Computed values

At the r²SCAN+U level, interstitial Cl in BaDyFe4O7 (P1) (remark: 4f moments left out) shows a binding energy for single-Cl insertion of 0.75 eV, a relaxation volume Ω_rel of an interstitial chlorine atom of 19.0 Å³ and a net cell magnetic moment change ΔM for one added Cl atom of -1 Bohr magnetons.
At the r²SCAN+rVV10 level, interstitial Cl in CsSmSiS4 (P212121) (remark: 4f moments left out) shows a binding energy for single-Cl insertion of -0.23 eV, a relaxation volume Ω_rel of an interstitial chlorine atom of 39.9 Å³ and a net cell magnetic moment change ΔM for one added Cl atom of 1 Bohr magnetons.